Calculated properties

Crystal; Space group; System; Theory; Remark; Result
Dy2O3; Ia-3; Ru on Dy's site, on the 8a site with 6 O neighbours at a mean 2.28 Å, in the growth that favours it most, with chemical potentials relative to the elements of 0 eV for Ru and -6.49 eV for Dy; r2SCAN with HSE06 band edges; "an unsure finite-size correction; the guest's 4f shell is frozen; not checked against measurements"; "E_form at the VBM (q = +4) -3.72 eV; E_form at the VBM (q = -4) 21.32 eV; E_form at the VBM (q = -5) 27.68 eV"
zinc-blende ZnS; -; Wᵢ defect, atoms exchanged with reservoirs of the pure elements; HSE06; "a lower state may be missing; a hybrid suits this metal reservoir poorly; not checked against measurements"; E_form at the VBM (q = -1) 10.22 eV
indium(III) nitride; -; Pdᵢ defect, at Δμ(Pd) = -1.53 eV vs. the element; r2SCAN with HSE06 band edges; "an unsure finite-size correction; a lower state may be missing; the defect may not keep this charge in a larger cell; not checked against measurements"; "E_form at the VBM (q = +4) 4.17 eV; E_form at the VBM (q = +3) 3.71 eV"
2H-tungsten diselenide; -; Moᵢ defect, atoms exchanged with reservoirs of the pure elements; HSE06; "a lower state may be missing; a hybrid suits this metal reservoir poorly; not checked against measurements"; E_form at the VBM (q = -1) 6.64 eV